Calculated properties

We ran a mean-field microkinetic model on rev-vdW-DF2 (worse than guessing on published processes) on thermal ALD of Rh on Rh(111) using Rh(CH2CHCH2)(CO)2 and (CH3)3CNH2 (doses: 10 Pa for 2 s then 100 Pa for 10 s, with 5 s purges) (remark: this model missed its lab check; the model has no sink for the precursor's carbon, so any that stays limits growth; by-products leave only because the model's crowding weakens their binding; unlimited, CVD-like growth from an endless supply of gas, with solid C favoured) and found that its net number of Rh atoms deposited per unit area per cycle at 300 °C is 13 atoms/nm² and its net number of Rh atoms deposited per unit area per cycle at 400 °C is 260 atoms/nm².